Simulation summary

| Compound | Symmetry | Theory | Result |
|---|---|---|---|
| Y₄RhTe₂S | P2/m | r2SCAN+rVV10 | plasma frequency 2.72 eV; rms Fermi velocity 3.65 ×10⁵ m/s; resistivity times mean free path 25.5 ×10⁻¹⁶ Ω m²; lowest plasma frequency 2.31 eV; highest plasma frequency 3.02 eV; resistivity times mean free path along best axis 20.9 ×10⁻¹⁶ Ω m² |
| Ta₅Ga₂Al | I4/mcm | DFT-r2SCAN | plasma frequency 2.76 eV; rms Fermi velocity 3.17 ×10⁵ m/s; resistivity times mean free path 22.8 ×10⁻¹⁶ Ω m²; lowest plasma frequency 2.06 eV; highest plasma frequency 3.79 eV; resistivity times mean free path along best axis 13.7 ×10⁻¹⁶ Ω m² |
| Hf₆InAl | P4/mmm | DFT-r2SCAN | plasma frequency 3.26 eV; rms Fermi velocity 3.40 ×10⁵ m/s; resistivity times mean free path 16.4 ×10⁻¹⁶ Ω m²; lowest plasma frequency 3.15 eV; highest plasma frequency 3.32 eV; resistivity times mean free path along best axis 15.8 ×10⁻¹⁶ Ω m² |
| Cr₄Mn₂Ga₃N₃ | C2/c | DFT-r2SCAN | plasma frequency 2.58 eV; rms Fermi velocity 3.64 ×10⁵ m/s; resistivity times mean free path 29.2 ×10⁻¹⁶ Ω m²; lowest plasma frequency 0.44 eV; highest plasma frequency 3.20 eV; resistivity times mean free path along best axis 19.5 ×10⁻¹⁶ Ω m² |
| SrCaPdAu | Amm2 | DFT-r2SCAN | plasma frequency 3.95 eV; rms Fermi velocity 6.17 ×10⁵ m/s; resistivity times mean free path 21.2 ×10⁻¹⁶ Ω m²; lowest plasma frequency 3.33 eV; highest plasma frequency 4.49 eV; resistivity times mean free path along best axis 17.6 ×10⁻¹⁶ Ω m² |
| Sc₄Pt₃Ge | R3̄m | DFT-r2SCAN | plasma frequency 4.96 eV; rms Fermi velocity 5.51 ×10⁵ m/s; resistivity times mean free path 11.4 ×10⁻¹⁶ Ω m²; lowest plasma frequency 4.33 eV; highest plasma frequency 5.25 eV; resistivity times mean free path along best axis 10.3 ×10⁻¹⁶ Ω m² |
| Cs2InBi2 | C2/m | r2SCAN+rVV10 | plasma frequency 0.88 eV; rms Fermi velocity 2.04 ×10⁵ m/s; resistivity times mean free path 147 ×10⁻¹⁶ Ω m²; lowest plasma frequency 0.59 eV; highest plasma frequency 1.19 eV; resistivity times mean free path along best axis 90.8 ×10⁻¹⁶ Ω m² |
| BaAu₄Bi₄ | P4₂/nmc | r2SCAN+rVV10 | plasma frequency 3.31 eV; rms Fermi velocity 4.89 ×10⁵ m/s; resistivity times mean free path 24.9 ×10⁻¹⁶ Ω m²; lowest plasma frequency 2.71 eV; highest plasma frequency 3.57 eV; resistivity times mean free path along best axis 21.8 ×10⁻¹⁶ Ω m² |
| Sc₂Hf₂Zr₃ | C2/m | DFT-r2SCAN | plasma frequency 3.08 eV; rms Fermi velocity 3.12 ×10⁵ m/s; resistivity times mean free path 16.9 ×10⁻¹⁶ Ω m²; lowest plasma frequency 2.43 eV; highest plasma frequency 3.64 eV; resistivity times mean free path along best axis 12.2 ×10⁻¹⁶ Ω m² |
| Cr2Rh3Ir4 | C2/m | DFT-r2SCAN | plasma frequency 3.41 eV; rms Fermi velocity 2.55 ×10⁵ m/s; resistivity times mean free path 11.8 ×10⁻¹⁶ Ω m²; lowest plasma frequency 2.96 eV; highest plasma frequency 3.76 eV; resistivity times mean free path along best axis 9.95 ×10⁻¹⁶ Ω m² |
| Mg₂PdIn₂ | I4₁/amd | DFT-r2SCAN | plasma frequency 6.88 eV; rms Fermi velocity 10.2 ×10⁵ m/s; resistivity times mean free path 11.0 ×10⁻¹⁶ Ω m²; lowest plasma frequency 6.65 eV; highest plasma frequency 6.99 eV; resistivity times mean free path along best axis 10.9 ×10⁻¹⁶ Ω m² |
| Mg3Ag4Ga2 | C2/m | DFT-r2SCAN | plasma frequency 6.54 eV; rms Fermi velocity 10.5 ×10⁵ m/s; resistivity times mean free path 12.6 ×10⁻¹⁶ Ω m²; lowest plasma frequency 5.96 eV; highest plasma frequency 6.96 eV; resistivity times mean free path along best axis 11.6 ×10⁻¹⁶ Ω m² |
| KAg₂HfCl₈ | P1̄ | r2SCAN+rVV10 | plasma frequency 1.38 eV; rms Fermi velocity 3.72 ×10⁵ m/s; resistivity times mean free path 96.0 ×10⁻¹⁶ Ω m²; lowest plasma frequency 0.06 eV; highest plasma frequency 2.39 eV; resistivity times mean free path along best axis 32.1 ×10⁻¹⁶ Ω m² |
| Sn₃IrS₈ | R3̄m | r2SCAN+rVV10 | plasma frequency 1.64 eV; rms Fermi velocity 1.77 ×10⁵ m/s; resistivity times mean free path 34.7 ×10⁻¹⁶ Ω m²; lowest plasma frequency 1.23 eV; highest plasma frequency 2.25 eV; resistivity times mean free path along best axis 20.8 ×10⁻¹⁶ Ω m² |
| Ba₂ZnIn | P4/mmm | DFT-r2SCAN | plasma frequency 3.34 eV; rms Fermi velocity 4.65 ×10⁵ m/s; resistivity times mean free path 23.7 ×10⁻¹⁶ Ω m²; lowest plasma frequency 2.81 eV; highest plasma frequency 4.19 eV; resistivity times mean free path along best axis 14.9 ×10⁻¹⁶ Ω m² |
| Ti5Pd5Pt2 | C2/m | DFT-r2SCAN | plasma frequency 2.67 eV; rms Fermi velocity 2.35 ×10⁵ m/s; resistivity times mean free path 17.5 ×10⁻¹⁶ Ω m²; lowest plasma frequency 2.08 eV; highest plasma frequency 3.27 eV; resistivity times mean free path along best axis 11.3 ×10⁻¹⁶ Ω m² |
| Ba₂In₃Sn₂ | C2/m | DFT-r2SCAN | plasma frequency 3.19 eV; rms Fermi velocity 6.11 ×10⁵ m/s; resistivity times mean free path 31.3 ×10⁻¹⁶ Ω m²; lowest plasma frequency 1.87 eV; highest plasma frequency 3.84 eV; resistivity times mean free path along best axis 23.5 ×10⁻¹⁶ Ω m² |
| ZrTaS₄ | C2/m | r2SCAN+rVV10 | plasma frequency 3.42 eV; rms Fermi velocity 5.14 ×10⁵ m/s; resistivity times mean free path 22.2 ×10⁻¹⁶ Ω m²; lowest plasma frequency 1.09 eV; highest plasma frequency 4.40 eV; resistivity times mean free path along best axis 14.1 ×10⁻¹⁶ Ω m² |
| Mg₆InSn | P4/mmm | DFT-r2SCAN | plasma frequency 6.91 eV; rms Fermi velocity 10.6 ×10⁵ m/s; resistivity times mean free path 11.4 ×10⁻¹⁶ Ω m²; lowest plasma frequency 6.69 eV; highest plasma frequency 7.02 eV; resistivity times mean free path along best axis 11.1 ×10⁻¹⁶ Ω m² |
| PuSn2I6 | C2/m | r2SCAN+rVV10 | plasma frequency 0.31 eV; rms Fermi velocity 1.33 ×10⁵ m/s; resistivity times mean free path 890 ×10⁻¹⁶ Ω m²; lowest plasma frequency 0.14 eV; highest plasma frequency 0.46 eV; resistivity times mean free path along best axis 404 ×10⁻¹⁶ Ω m² |
| Au₅Sn | Cmmm | DFT-r2SCAN | plasma frequency 6.88 eV; rms Fermi velocity 10.8 ×10⁵ m/s; resistivity times mean free path 11.6 ×10⁻¹⁶ Ω m²; lowest plasma frequency 6.29 eV; highest plasma frequency 7.59 eV; resistivity times mean free path along best axis 9.56 ×10⁻¹⁶ Ω m² |
| HfTa₂Si | Cmcm | DFT-r2SCAN | plasma frequency 3.03 eV; rms Fermi velocity 3.32 ×10⁵ m/s; resistivity times mean free path 20.3 ×10⁻¹⁶ Ω m²; lowest plasma frequency 2.73 eV; highest plasma frequency 3.29 eV; resistivity times mean free path along best axis 18.4 ×10⁻¹⁶ Ω m² |
| Cr2AgAu9 | P4/mmm | DFT-r2SCAN | plasma frequency 5.25 eV; rms Fermi velocity 8.00 ×10⁵ m/s; resistivity times mean free path 15.4 ×10⁻¹⁶ Ω m²; lowest plasma frequency 5.02 eV; highest plasma frequency 5.36 eV; resistivity times mean free path along best axis 15.0 ×10⁻¹⁶ Ω m² |
| ScMnPd14 | P4/mmm | DFT-r2SCAN | plasma frequency 4.42 eV; rms Fermi velocity 3.41 ×10⁵ m/s; resistivity times mean free path 10.5 ×10⁻¹⁶ Ω m²; lowest plasma frequency 3.87 eV; highest plasma frequency 4.67 eV; resistivity times mean free path along best axis 9.70 ×10⁻¹⁶ Ω m² |
| Y₃AlSi₃ | Cmcm | DFT-r2SCAN | plasma frequency 2.92 eV; rms Fermi velocity 3.88 ×10⁵ m/s; resistivity times mean free path 23.9 ×10⁻¹⁶ Ω m²; lowest plasma frequency 2.63 eV; highest plasma frequency 3.35 eV; resistivity times mean free path along best axis 18.2 ×10⁻¹⁶ Ω m² |
| Ti2Al | Pnma | DFT-r2SCAN | plasma frequency 1.78 eV; rms Fermi velocity 2.01 ×10⁵ m/s; resistivity times mean free path 32.1 ×10⁻¹⁶ Ω m²; lowest plasma frequency 1.41 eV; highest plasma frequency 2.01 eV; resistivity times mean free path along best axis 27.2 ×10⁻¹⁶ Ω m² |
| Rb₃ThPu₂Se₆ | C2/m | r2SCAN+rVV10 | plasma frequency 0.46 eV; rms Fermi velocity 0.53 ×10⁵ m/s; resistivity times mean free path 141 ×10⁻¹⁶ Ω m²; lowest plasma frequency 0.18 eV; highest plasma frequency 0.63 eV; resistivity times mean free path along best axis 75.3 ×10⁻¹⁶ Ω m² |
| La₅Sn₂As | I4/mcm | DFT-r2SCAN | plasma frequency 1.76 eV; rms Fermi velocity 2.13 ×10⁵ m/s; resistivity times mean free path 37.0 ×10⁻¹⁶ Ω m²; lowest plasma frequency 1.70 eV; highest plasma frequency 1.78 eV; resistivity times mean free path along best axis 35.2 ×10⁻¹⁶ Ω m² |
| EuMnOTe₂ | C2/m | DFT-r2SCAN | plasma frequency 1.74 eV; rms Fermi velocity 1.67 ×10⁵ m/s; resistivity times mean free path 36.8 ×10⁻¹⁶ Ω m²; lowest plasma frequency 1.34 eV; highest plasma frequency 2.09 eV; resistivity times mean free path along best axis 29.6 ×10⁻¹⁶ Ω m² |
| telluronevskite (Bi₃TeSe₂) | P3̄m1 | r2SCAN+rVV10 | plasma frequency 0.67 eV; rms Fermi velocity 3.45 ×10⁵ m/s; resistivity times mean free path 393 ×10⁻¹⁶ Ω m²; lowest plasma frequency 0.23 eV; highest plasma frequency 0.81 eV; resistivity times mean free path along best axis 275 ×10⁻¹⁶ Ω m² |
| La2Cu2Ag | Cmmm | DFT-r2SCAN | plasma frequency 4.10 eV; rms Fermi velocity 4.74 ×10⁵ m/s; resistivity times mean free path 14.6 ×10⁻¹⁶ Ω m²; lowest plasma frequency 3.88 eV; highest plasma frequency 4.22 eV; resistivity times mean free path along best axis 13.8 ×10⁻¹⁶ Ω m² |
| LaYSc₂ | Fm3̄m | DFT-r2SCAN | plasma frequency 3.71 eV; rms Fermi velocity 3.69 ×10⁵ m/s; resistivity times mean free path 13.5 ×10⁻¹⁶ Ω m² |